Computed values

According to r²SCAN+rVV10//rev-vdW-DF2, the reaction Ru(C6H6)(chd)* → Ru(chd)* + C6H6* on Ru(10-15) precovered with 11.8 H per nm² (1.69 nm² cell, chd: 1,3-cyclohexadiene) (remark: the same calculation in rev-vdW-DF2 missed its lab check on clean surfaces' barriers; an adsorbate's ring lies on the surface, and has nearly left its metal) has an activation barrier from the adsorbed reactant of 0.48 eV.
According to RPBE//rev-vdW-DF2, Cl transfer from adsorbed SiClI to the Mo/Si-terminated tetragonal MoSi2(110) surface to give SiI* and Cl* has an activation barrier from the adsorbed reactant of 0.34 eV.
At the optB88-vdW//rev-vdW-DF2 level, N2H4* → NH2NH* + H* on acac-precovered Ir(111) (1.9 acac/nm²) (1.61 nm² cell, acac: acetylacetonate) (remark: the same calculation in rev-vdW-DF2 missed its lab check on clean surfaces' barriers) shows an activation barrier from the adsorbed reactant of 0.76 eV and a reverse activation barrier from the separately adsorbed products of 0.75 eV.
According to optB88-vdW//rev-vdW-DF2, the NiSi(010) surface step CH3CHCH3(ad) → CH3CCH3(ad) + H(ad) (Ni/Si-terminated, cell edges b < a < c) (remark: the same calculation in rev-vdW-DF2 missed its lab check) has an activation barrier from the adsorbed reactant of 1.16 eV.
At the RPBE//rev-vdW-DF2 level, the reaction Rh(EtCp)(CO)2* → Rh(CO)2* + (EtCp)* on Rh(111) precovered with 10.2 H per nm² (slab area 1.57 × 10⁻¹⁴ cm² per cell) (remark: DFT didn't follow the whole path) shows an activation barrier from the adsorbed reactant of 1.08 eV, an energy of the transition state relative to the gas-phase reactant of -0.01 eV and an energy of the transition state less that on the clean surface, both relative to the gas of 0.47 eV.
At the rev-vdW-DF2 level, the reaction Ti(N(CH3)2)Cl* → TiCl* + N(CH3)2* on N/Ti-terminated TiN(100) (remark: this method missed its lab check; an earlier saddle may be higher) shows an activation barrier from the adsorbed reactant of 1.83 eV.
At the rev-vdW-DF2 level, the reaction CH3CH2C* → CH3CHC* + H* on Si/Ti-terminated C54-TiSi2(131) (axes a < b < c) (remark: this method missed its lab check) shows an activation barrier from the adsorbed reactant of 0.60 eV.
At the r²SCAN+rVV10//rev-vdW-DF2 level, the reaction Mo((CH3)3CN)2(N(CH3)2)2* → Mo((CH3)3CN)2(CH3NCH2)(N(CH3)2)* + H* on Mo(321) precovered with 3.0 N(CH3)2 per nm² (slab area 1.67 × 10⁻¹⁴ cm² per cell) (remark: the same calculation in rev-vdW-DF2 missed its lab check on clean surfaces' barriers; the program warned about an electronic state; an adsorbed state may be short-lived; further bonds break past the saddle) shows an activation barrier from the adsorbed reactant of 0.38 eV.
According to optB88-vdW//rev-vdW-DF2, the reaction SiH3CH3* → SiH2CH3* + H* on Si-terminated IrSi(011) (axes b < a < c) precovered with 8.9 CH3 per nm² (1.57 nm² cell) (remark: the same calculation in rev-vdW-DF2 missed its lab check on clean surfaces' barriers; the layer rearranges into a lower form than its reference; the layer has a lower arrangement that the search missed; counts from the reactant's rearranged layer; the top may be too high, as its layer is in a higher form than the reactant's) has an activation barrier from the adsorbed reactant of 2.27 eV.
At the r²SCAN+rVV10//rev-vdW-DF2 level, the reaction SiH3CH3* → CH3* + SiH3* on Si-terminated MnP-type RhSi(011) (axes b < a < c) precovered with 8.8 Cl per nm² (slab area 1.58 × 10⁻¹⁴ cm² per cell) (remark: the same calculation in rev-vdW-DF2 missed its lab check on clean surfaces' barriers; a pose with a barely broken bond is lower; an adsorbed state may be short-lived; the saddle has no imaginary mode on a rigid slab) shows an activation barrier from the adsorbed reactant of 0.71 eV.
According to optB88-vdW//rev-vdW-DF2, the reaction Al(CH3)2Cl* → Al(CH3)Cl* + CH3* on Al/Sc-terminated Al3Sc(111) precovered with 2.5 Me-amd per nm² (2.03 nm² cell, Me-amd: N,N'-dimethylacetamidinate) (remark: the same calculation in rev-vdW-DF2 missed its lab check on clean surfaces' barriers; the layer rearranges into a higher form than its reference, and a lower one may exist) has an activation barrier from the adsorbed reactant of 0.77 eV and an energy of the transition state relative to the gas-phase reactant of -0.59 eV.
According to rev-vdW-DF2, the reaction Sc(CH3NC(CH3)NCH2)Cp2* → ScCp2* + CH3NC(CH3)NCH2* on Sc/Si-terminated ScSi(010) (axes c < a < b) (remark: this method missed its lab check; an adsorbate's ring lies on the surface, and has nearly left its metal; only an estimate, as no saddle converged) has an activation barrier from the adsorbed reactant of 1.00 eV.
According to RPBE//rev-vdW-DF2, the reaction Al(CH3CH(CH2)CH3)2(acac)* → Al(CH3CH(CH2)CH3)(acac)* + CH3CH(CH2)CH3* on Al/Ru-terminated RuAl(110) (acac: acetylacetonate) (remark: the reactant is unbound in this method, so this means little) has an activation barrier from the adsorbed reactant of 0.57 eV.
At the rev-vdW-DF2 level, MoOCl3* dissociation to MoOCl2* + Cl* over Si-precovered, Si-terminated Mo3Si(110) (17.7 adatoms/nm²) (slab area 1.35 × 10⁻¹⁴ cm² per cell) (remark: this method missed its lab check on clean surfaces' barriers; the surface itself rearranges; an adsorbed state may be short-lived; the layer rearranges into a higher form than its reference, and a lower one may exist; the search may have missed a lower arrangement of the layer; only an estimate, as no saddle converged) shows an activation barrier from the adsorbed reactant of 0.06 eV.
At the r²SCAN+rVV10//rev-vdW-DF2 level, the reaction Al(hfac)Cl2* → AlCl2* + hfac* on Al/Cu-terminated η2-CuAl(001) (axes b < c < a) (hfac: hexafluoroacetylacetonate) (remark: the same calculation in rev-vdW-DF2 missed its lab check) shows an activation barrier from the adsorbed reactant of 1.67 eV and an energy of the transition state relative to the gas-phase reactant of -1.69 eV.
At the optB88-vdW//rev-vdW-DF2 level, conversion of the ring species cyclo[CCHCHCHCHCH]* to cyclo[CCCHCHCHCH]* with release of H* onto Si/Ti-terminated Ti5Si3(0001) (remark: the same calculation in rev-vdW-DF2 missed its lab check; the program warned about an electronic state) shows an activation barrier from the adsorbed reactant of 0.65 eV.